Computed values

According to GGA-PBEsol, MgTi5 [P-6m2] (at 10 GPa) has a density of electronic states g(E) within roughly 0.2 eV on either side of the Fermi level of 0.964 states/eV per atom.
At the PET-OMat-S (machine-learned potential) level, A15 Mo<sub>3</sub>Ir (-1% uniaxial strain along [111]) (remark: without LO-TO splitting) shows an ω<sub>max</sub>(Γ) of 266 1/cm.
At the OFR2 level, InBNAs [R3m] shows a density of electronic states g(E) within roughly 0.2 eV on either side of the Fermi level of 0.035 states/eV per atom.
According to AM05, CuAgZn<sub>2</sub> [Fm-3m] has a softest optical mode frequency at q = 0 (negative if unstable) of 134.2 1/cm.
At the r²SCAN level, MnGaSn [I4mm] (+1% biaxial strain in the (001) plane) shows a density of electronic states g(E) within roughly 0.4 eV on either side of the Fermi level of 0.524 states/eV per atom, a highest phonon frequency at q = 0 for the cell used in the calculation of 174.9 1/cm and a largest local magnetic moment (spin contribution) of 3.955 μ_B.
At the optPBE-vdW level, Sn<sub>5</sub>GeSi<sub>3</sub>C<sub>3</sub> [P31m] shows a density of electronic states g(E) within roughly 0.4 eV on either side of the Fermi level of 0.249 states/eV per atom and an alloy formation enthalpy from the P3m1 parent compounds Ge<sub>2</sub>SiC and Sn<sub>2</sub>SiC of 57.21 meV per atom.
At the r²SCAN level, PbGe5 [P63mc] shows a density of electronic states g(E) within roughly 0.4 eV on either side of the Fermi level of 0.155 states/eV per atom.
At the HLE17 level, Sc2CF2 [P-3m1] shows an effective mass of electrons of 0.81 m_0.
At the GGA-PBEsol level, B3 beryllium monosulfide (at 3 GPa) shows a static relative permittivity of 7.
According to r²SCAN, Ru2Al3 [I4/mmm] (-1% uniaxial strain along [100]) has a lattice parameter c of 14.31 angstrom, a density of 6.984 g cm⁻³, a mean nearest-neighbor separation of 2.535 angstrom, a minimum distance from Al to its nearest neighbors of 2.507 angstrom, a longest center-to-vertex distance in the Al coordination polyhedron of 3.087 angstrom and a mean lateral strain ε<sub>lat</sub> of 0.284 %.
At the HSE level, ScInN<sub>2</sub> [P-4m2] (-1.5% uniaxial strain along [001]) shows a theoretical minimum direct band gap of 2.963 eV.
At the rVV10 level, tetradymite (Bi<sub>2</sub>Te<sub>2</sub>S) [R-3m] (-3% uniaxial strain along [11-20]) shows a softest optical mode frequency at q = 0 (negative if unstable) of 35.06 1/cm.
At the PET-OMAD-S (machine-learned potential) level, ScZrN<sub>2</sub> [P4/mmm] (-1.5% uniaxial strain along [110], other dimensions held) shows a softest optical mode frequency at q = 0 (negative if unstable) of 243.2 1/cm.
According to r²SCAN, CaPtSn<sub>2</sub>Si [I4mm] has a softest optical mode frequency at q = 0 (negative if unstable) of 77.15 1/cm.
According to GGA-PBEsol, AuGaSeS [C2] has a cell volume per atom of 24 Å³/atom.
At the r²SCAN level, SrBaAsCl [R3m] shows a cell volume per atom of 34 Å³/atom.